| compound | symmetry | system | method | result |
|---|---|---|---|---|
| C$_{2}$CrV$_{4}$Zr | Amm2, #38 | superlattice with 1/1 periodicity | optB88-vdW | DOS within ~0.4 eV of E$_{F}$ 0.768 states/eV per atom |
| Co$_{4}$CuFe$_{3}$ | P4/mmm, #123 | - | WC | DOS within ~0.4 eV of E$_{F}$ 0.747 states/eV per atom; spin polarization near the Fermi level -33.75 %; largest single-site spin moment (m$_{max}$) 2.682 Bohr magnetons |
| C$_{2}$Hf$_{2}$Nb$_{2}$SSe | P3m1, #156 | superlattice with 2/2 periodicity | r2SCAN | DOS within ~0.4 eV of E$_{F}$ 0.330 states/eV per atom |
| B$_{4}$W | Immm, #71 | - | r2SCAN+rVV10 | DOS within ~0.4 eV of E$_{F}$ 0.087 states/eV per atom |